Zn2HgSeTe2 (No. 156), Te_Hg (q = 0) center, 24-atom cell by PBE -> net spin magnetic moment per cell 1.972 μB, largest on-site spin moment 0.451 μB
VNb3N4(11-20) surface (No. 187), 7.3 Å film by PBE -> surface energy 2.8 J m-2
Ni3Sn-type InSc3, Sc_i (q = 0) center, 24-atom cell, In-rich by PBE -> E_f 3.2 eV
2H-GaSb(11-20) surface, 12.9 Å film by PBEsol -> surface energy 0.5 J m-2
Nb2TaHf2CN4 (No. 8) by PET-OMat-S (machine-learned potential) (remark: doubtful: the cell and its end members may not have kept one structure) -> energy relative to the composition-weighted average of Hf2Nb3CN4 and Hf2Ta3CN4 in their Cm forms -9.579 meV per atom
HfZrTi2O8 (Imm2), (010) surface, 10.1 Å film by SCAN -> EA 5.3 eV
AgTaS3 (Pnma), Ca substituting for Ag, 12.5% Ca by PBEsol -> a 9.956 Å, unit-cell edge length b 3.474 Å, cell parameter along the c axis 12.82 Å, mean dopant–neighbour distance over the 4 closest atoms 2.731 Å, volume change per atom 2.788 %
ordered AlP0.5As0.5 (No. 156), C_P center (site 3 of 3), 1 in 12 by r²SCAN -> a 3.910 Å, cell parameter along the c axis 19.24 Å, mean dopant–neighbour distance over the 4 closest atoms 2.034 Å, volume change per atom -2.112 %
NiCoFe (No. 107) by PBEsol -> density of states within about 0.2 eV of the Fermi energy 1.133 states/eV per atom, average electron speed at the Fermi level 2.626 10⁵ m/s, near-EF spin polarization -66.39 %, G_Hill 80.17 GPa, Hill-averaged Young's modulus 213.4 GPa, single-crystal elastic constant C11 355.0 GPa [experimental value: NiCoFe (fcc, Fm-3m): shear modulus = 62.1 GPa, Young's modulus = 162.3 GPa (tensile test)]
Li2TaNbO6 (C2) by revPBE -> formation energy -2.5 eV per atom
B11 AuTi (No. 129), Ti_Au (q = 0) center, 32-atom cell by PBE -> mean radial shift ⟨Δr⟩ of the defect's first neighbours (negative if inward) -0.011 Å, maximum host-atom displacement Δr_max 0.073 Å
ordered GaAs0.5Sb0.5 (No. 156) by PET-OMAD-S+D3(BJ) (machine-learned potential) -> volume per atom 25 Å³/atom
ZnTe, (10-10) slab, about 11 Å thick, with S for the outermost Te by PBE+D3 -> EA 4.3 eV
Ca2GeO4 (No. 14), Cl_O center (site 2 of 4), 1 in 16 by SevenNet-l3i5 (machine-learned potential) -> substitution energy 3.1 eV
Mo3TiN4 (No. 194), Mo_Ti (q = 0) center, 32-atom cell by r²SCAN -> density of states within about 0.4 eV of the Fermi energy 0.444 states/eV per atom
NbSeSBr2 (P-1) by PBE+D3(BJ) -> lowest optical phonon frequency at Γ (imaginary shown as negative) 68.68 cm⁻¹
CrPAs(100) surface (No. 12), 14.6 Å film by PBEsol (remark: doubtful) -> average nearest-neighbor distance 2.345 Å, extent of the slab's atomic coordinates along the surface normal 13.32 Å, min. internuclear distance 2.273 Å
TiNiAl4 (Amm2), (010) surface, 5.9 Å film by rSCAN -> density of states within about 0.2 eV of the Fermi energy 0.642 states/eV per atom
Co2NiSi6 (P-3m1), Fe substituting for Co, 12.5% Fe by PBE -> density of states within about 0.4 eV of the Fermi energy 0.275 states/eV per atom
ordered Al0.25In0.75 (No. 139) by LDA (remark: doubtful: the cell and its end members may not have kept one structure) -> mixing enthalpy (reference states: In and Al, both in space group I4/mmm) 102.1 meV per atom
Co3Se4, (001) slab, about 11 Å thick by r²SCAN (remark: doubtful) -> magnetization M 0.4 μB per atom
Ag3Au (No. 194), Pd_Au center, 1 in 6 by PBEsol (remark: doubtful) -> density of states within about 0.4 eV of the Fermi energy 0.249 states/eV per atom
PtSnZr2S8 (No. 12) by r2SCAN+D3(BJ) -> volume per atom 22 Å³/atom
TiHfGe2Si2(110) surface (No. 22), 8.6 Å film by LDA (remark: doubtful: it includes the strain energy of another functional's geometry) -> surface energy 2.3 J m-2